DFT results

Within hybrid DFT (HSE06), a Sn5CdSe6(0 1 0) slab [C2/m] (slab thickness = 18.8 Å) is found to have an EA of 4.21 eV. an UNa4O5(0 0 1) slab [I4/m] (slab thickness = 6.9 Å) was studied in DFT (r2SCAN), where its surface energy equals 0.60 J/m².